Computed values

Task: estimate the DFT-HSE06 result for the (001) surface of rock-salt ThC [Fm-3m] (13.2 Å film) (remark: doubtful: it includes the strain energy of another functional's geometry).
Answer: specific surface energy 0.90 J/m2

Task: estimate the SevenNet-0 (machine-learned potential) result for a (0001)-oriented rhombohedral Cu2MgZn4 surface [No. 166] (6.2 Å film).
Answer: specific surface energy 0.99 J/m2

Task: estimate the DFT-r2SCAN result for the (11-20) surface of LaPdGaAl [R3m] (8.5 Å film).
Answer: specific surface energy 1.26 J/m2

Task: estimate the PET-OMat-S (machine-learned potential) result for a (11-20)-oriented rhombohedral C3Si4Sn surface [No. 160] (6.6 Å film).
Answer: specific surface energy 1.27 J/m2

Task: estimate the DFT-r2SCAN result for the (001) surface plane of monoclinic YS2 (yttrium disulfide) [No. 14] (3.9 Å film).
Answer: specific surface energy 0.43 J/m2

Task: estimate the DFT-HSE06 result for a (111)-oriented cubic Ca2H6Ru surface [No. 225] (4.1 Å film).
Answer: specific surface energy 0.55 J/m2

Q: What does SevenNet-0 (machine-learned potential) give for a (101)-oriented tetragonal BaGe2Mn2 surface [No. 139] (11.5 Å film)?
A: The specific surface energy is 0.69 J/m2.

Task: estimate the HSE12s result for a (10-11)-oriented rhombohedral In4MgNi2 surface [No. 166] (7.4 Å film) (remark: doubtful: it includes the strain energy of another functional's geometry).
Answer: specific surface energy 0.86 J/m2

Task: estimate the MS-PBEl result for a (110)-oriented Heusler Ag2InY surface (7.3 Å film) (remark: doubtful: it includes the strain energy of another functional's geometry).
Answer: specific surface energy 1.02 J/m2

Q: What does DFT-HSE06 give for the (100) surface of Pd8Au [I4/mmm] (8.3 Å film) (remark: doubtful: it includes the strain energy of another functional's geometry)?
A: The specific surface energy is 1.53 J/m2.

Task: estimate the PET-OMat-S (machine-learned potential) result for a (001)-oriented monoclinic CoCu3Sn6 surface [No. 14] (4.6 Å film).
Answer: specific surface energy 0.65 J/m2

Q: What does DFT-PBEsol give for a (100)-oriented tetragonal SSiU surface [No. 129] (5.6 Å film)?
A: The specific surface energy is 1.77 J/m2.

Q: What does DFT-PBEsol give for a (100)-oriented tetragonal Co4Ni2Ru surface [No. 107] (5.0 Å film) (remark: doubtful: the cells may differ in a second way, such as a distortion that only some of them made, so their differences needn't come from the stated change)?
A: The specific surface energy is 2.77 J/m2.

Task: estimate the rev-vdW-DF2 result for a (010)-oriented orthorhombic Hg2InRbTe4 surface [No. 23] (8.8 Å film) (remark: doubtful: it includes the strain energy of another functional's geometry).
Answer: specific surface energy 0.19 J/m2

Task: estimate the DFT-r2SCAN result for a (101)-oriented tetragonal LaNi4Si2 surface [No. 140] (7.7 Å film).
Answer: specific surface energy 1.65 J/m2

Q: What does DFT-r2SCAN give for a (010)-oriented orthorhombic Mo3V3W2 surface [No. 71] (8.7 Å film)?
A: The specific surface energy is 3.06 J/m2.

Task: estimate the DFT-PBEsol result for a (11-20)-oriented trigonal MoNbTi surface [No. 156] (8.9 Å film).
Answer: specific surface energy 2.41 J/m2

Q: What does PET-OMat-S (machine-learned potential) give for the (100) surface plane of orthorhombic AgCuS (silver copper sulfide) [No. 62] (7.9 Å film)?
A: The specific surface energy is 0.55 J/m2.

Q: What does HSE03+SOC give for the (110) surface of RuWO5 [Pmma] (6.7 Å film) (remark: doubtful: it includes the strain energy of another functional's geometry)?
A: The specific surface energy is 1.48 J/m2.

Task: estimate the HSE12s result for a (010)-oriented monoclinic BrF2NaSn surface [No. 11] (8.1 Å film) (remark: doubtful: it includes the strain energy of another functional's geometry).
Answer: specific surface energy 0.15 J/m2

Task: estimate the MACE-MPA-0 (machine-learned potential) result for the (110) surface of Co4Zn [I4/m] (11.8 Å film).
Answer: specific surface energy 2.34 J/m2

Q: What does HISS give for a (100)-oriented tetragonal In2SnTi5 surface [No. 139] (10.3 Å film) (remark: doubtful: it includes the strain energy of another functional's geometry)?
A: The specific surface energy is 1.72 J/m2.

Task: estimate the DFT-PBEsol result for a (110)-oriented orthorhombic NbReS2Te2 surface [No. 44] (10.2 Å film).
Answer: specific surface energy 0.57 J/m2

Task: estimate the vdW-DF2 result for a (11-20)-oriented hexagonal AgBaBi surface [No. 187] (4.9 Å film) (remark: doubtful: it includes the strain energy of another functional's geometry).
Answer: specific surface energy 0.52 J/m2